{"compound": "m-zirconium dioxide", "system": "H–Sc defect pair (H(i)–Sc(Zr)), charge -1, spin 1/2, about C1 symmetry, nucleus: Zr with 7 O at 2.13 to 2.26 Å, with the most spin", "method": "PBEsol on HSE06 geometries", "remark": "hardly checked against measurements for such a metal; this charge is never the stable one; the orbital term is left out, and may be large; the isotropic part lacks core polarization", "axial ⁹¹Zr hyperfine coupling b (A∥ = a + 2b) [MHz]": -8.25}
{"compound": "Mo-site-doped 2H-MoS2 (P63/mmc) with an atomic ratio Ta/(Mo + Ta) of 3.12% (5.8×10²⁰ cm⁻³)", "system": "bulk layered compound, periodic impurities in the neutral charge state, lattice vectors from r2SCAN+rVV10 before doping, SOC off", "method": "HSE06 on r2SCAN+rVV10 geometries", "remark": "not checked against measurements", "energy of the conduction valley at K relative to the valley between Γ and K (undoped host) [eV]": -0.001, "change on doping in the energy of the conduction valley at K relative to the valley between Γ and K [eV]": 0.011}